amorphous SiO2 surface model (OH coverage = 4.1 nm⁻²), gain peak (mostly the antisymmetric C-H stretch of CH3 bonded to O) in the infrared difference spectrum (after less before, reacting groups only, field normal to the surface, 20 cm-1 line width) of the step O-H* + O-Hf(OMe)3* → (O)2Hf(OMe)2* + MeOH (earlier: Hf(OMe)4 monomer binds at O-H and loses OMe as MeOH), 1.5 nm² cell
functional: r2SCAN+rVV10
remark: such values missed their lab check in r2SCAN+rVV10; one small patch, and a learned potential made the glass; the product may have lower forms
wave number (harmonic): 3076 cm-1

bare β-Si3N4(0001), band of the rock of CH3 bonded to C (mixed with the rock of CH3 bonded to N; rock of CH2 bonded to C and N; the 2nd highest in wavenumber of 3 such; 3 modes per cell) at the reacting site after the step Hf(NEtMe)4 → Hf(NEtMe)3* + NEtMe*, 1.5 nm² cell
functional: rev-vdW-DF2
remark: such values missed their lab check in r2SCAN+rVV10; the product may have lower forms
intensity-weighted ⟨ν̃_harm⟩: 1077 cm-1

clean Mo(110), band of the twist of NH2 bonded to two Mo (mixed with the rock of NH2 bonded to two Mo; wag of NH2 bonded to two Mo; the lower in wavenumber of 2 such; one mode per cell) at the reacting site after the step N2H4 → NH2* + NH2* (N2H4 dissociates at its N-N bond), 1.1 nm² cell
functional: PBEsol
remark: such values missed their lab check in r2SCAN+rVV10; the product may have lower forms
wave number (harmonic): 609 cm-1

diamond-cubic germanium, indium-carbon pair (InGe–CGe), at the measured lattice, charge -1, C3v symmetry, local vibrational mode: the highest of 2, 2-fold degenerate
functional: PBEsol
harmonic vibrational frequency (64-site supercell, single k-point): 527 cm-1

cubic yttria, hydrogen-silicon pair (H_i–Si_Y), charge 0, C3 symmetry, local vibrational mode: the highest of 4, mainly a stretch of Si-H
functional: PBEsol at r2SCAN's lattice
remark: the structure may be metastable in r2SCAN
wave number within the harmonic approximation: 2248 cm-1

zinc blende gallium(III) arsenide [F-43m], lithium-gallium pair (Li_i–Ga_As), charge 0, Cs but nearly C3v symmetry, local vibrational mode: the highest of 4, mainly a stretch of Ga-Li
functional: RPBE at r2SCAN's lattice
harmonic vibrational frequency (64-site supercell, single k-point): 401 cm-1

monoclinic hafnia, hydrogen-lanthanum pair (H_i–La_Hf), charge -2, C1 symmetry, local vibrational mode: the 2nd highest of 3
functional: HSE06 at r2SCAN's lattice
harmonic vibrational frequency (96-site supercell, single k-point): 1252 cm-1

bare Si(111)-2×2 with adatoms, band of the Si-H stretch of SiH bonded to three Si (one mode per cell) at the reacting site after the step SiH2Cl2(g) → SiHCl2* + H* (at an adatom and the nearest rest atom (bare Si and bare Si)), 1.5 nm² cell
functional: r2SCAN+rVV10
remark: the product may have lower forms
wave number (harmonic): 2158 cm-1
anharmonic frequency (Morse estimate): 2079 cm-1
ω_harm (D in place of H): 1552 cm-1

β-gallium(III) oxide, silicon-carbon pair (SiGa–CO), charge 0, at a 3-fold site of O and a 4-fold site of Ga, C1 symmetry, local vibrational mode: the 2nd highest of 4
functional: PBEsol at r2SCAN's lattice
remark: its lab check passed, but had no case like this; may lie within the host's longitudinal optical band
wave number within the harmonic approximation: 822 cm-1

bare Ru(0001), band of the in-plane vibration of H bonded to three Ru (mixed with the bend of CH bonded to two C and Ru; the lower in wavenumber of 2 such; 2 modes per cell) at the reacting site before the step C5H5* + H* → CpH (earlier: CpH dissociates at a bond to H), 1.0 nm² cell
functional: r2SCAN+rVV10
remark: such values missed their lab check in r2SCAN+rVV10
intensity-weighted ⟨ν̃_harm⟩: 885 cm-1
ω_harm (D in place of H): 650 cm-1

Al2O3(0001) (α phase, bare surface), band of the antisymmetric N-C stretch of CH3 bonded to N (one mode per cell) at the reacting site after the step SiMe3(NMe2) → SiMe3* + NMe2*, 1.4 nm² cell
functional: r2SCAN+rVV10
remark: such values missed their lab check in r2SCAN+rVV10; other bonds also changed, which the equation doesn't show; the product may have lower forms
wave number (harmonic): 1176 cm-1
ω_harm (D in place of H): 1173 cm-1

hexagonal gallium(III) nitride, fluorine-sulfur pair (F_i–S_N), charge 0, Cs symmetry, local vibrational mode: the highest of 7, mostly of atoms other than the defect's F
functional: HSE06 at r2SCAN's lattice
wave number within the harmonic approximation: 790 cm-1

bare TiN(100), band of the Ti-O stretch of O bonded to Mo and Ti (the lower in wavenumber of 2 such; one mode per cell) at the reacting site after the step MoO2Cl2 → MoO2Cl* + Cl*, 1.2 nm² cell
functional: r2SCAN+rVV10
remark: such values missed their lab check in r2SCAN+rVV10; the product may have lower forms
wave number (harmonic): 374 cm-1

clean Rh(111), band of the C-C stretch of CH bonded to two C and Ru (the lower in wavenumber of 2 such; one mode per cell) at the reacting site after the step RuCp2 → Ru(C5H5)* + C5H5*, 1.0 nm² cell
functional: r2SCAN+rVV10
remark: such values missed their lab check in r2SCAN+rVV10; the product may have lower forms
wave number (harmonic): 1126 cm-1
ω_harm (D in place of H): 1069 cm-1

amorphous InGaZnO4 surface model (OH coverage = 6.9 nm⁻²), band of the symmetric C-H stretch of CH3 bonded to Al (one mode per cell) at the reacting site after the step O-H* + O-AlMe2* → (O)2AlMe* + CH4 (earlier: AlMe3 monomer binds at O-H and loses Me as CH4), 1.2 nm² cell
functional: r2SCAN+rVV10
remark: such values missed their lab check in r2SCAN+rVV10; one small patch, and a learned potential made the glass; noisy force constants; the product may have lower forms
wave number (harmonic): 3006 cm-1
anharmonic frequency (Morse estimate): 2878 cm-1
ω_harm (D in place of H): 2159 cm-1

Si0.5Ge0.5(100), dimers OH-terminated on Si and H-terminated on Ge, alternating sides along the row, band of the Ge-H stretch of GeH bonded to Ge and two Si (one mode per cell) at the reacting site after the step O-H* + SiMe3(NMe2) → O-SiMe3* + HNMe2, 1.2 nm² cell
functional: rev-vdW-DF2
remark: one random arrangement of the alloy; the product may have lower forms
wave number (harmonic): 1978 cm-1

monoclinic ZrO2 [P21/c], C on O's site next to Mg on Zr's site, charge -2, at a 3-fold site of O, C1 symmetry, local vibrational mode: the only one
functional: RPBE at r2SCAN's lattice
remark: its lab check passed, but had no case like this; may lie within the host's longitudinal optical band
wave number within the harmonic approximation: 807 cm-1